Calculated properties

When the neutral Al vacancy in AlP (space group Pa-3) (32-atom supercell, Al-rich conditions) is calculated with rSCAN (remark: doubtful: it includes the strain energy of another functional's geometry), the formation energy E_f is 4.2 eV.
We ran HSE06@PBE on the (010) surface of BiF3 (space group Pnma) (7.2 Å film) and found that its calculated lowest direct band-gap energy E_dir is 5.972 eV.
When La2TaNbO8 (space group C2) is calculated with PBEsol, the calculated width of the largest electronic gap close to EF is 3.672 eV and the calculated ε(lowest unoccupied) − ε(highest occupied) is 3.672 eV.
When a LuGaO3(001) slab (space group C2/m) (d_slab = 11.9 Å) is calculated with r2SCAN, the electron affinity (EA) is 4.4 eV.